* Fr2Ga2Sb2O (space group C2/m): HSE06 enthalpy of formation -0.7 eV per atom